First-principles data

Q: What does TASK give for C on Si's site with added H near the interface of SiO2 on the polar faces of 4H-SiC (0.8 Å into the 4H-SiC from interface 1, the Si face, (0001), of 4H-SiC against SiO2) (remark: one site in one model; one charge is only metastable; the passivant doesn't stay bonded at the defect; includes a wider rearrangement of the stack; its depth differs with its charge; the same calculation in HSE06 missed its lab check)?
A: The transition level above valence band of 4H-SiC (+3/+1) is -0.52 eV and the transition level above valence band of 4H-SiC (+2/+1) is -1.67 eV.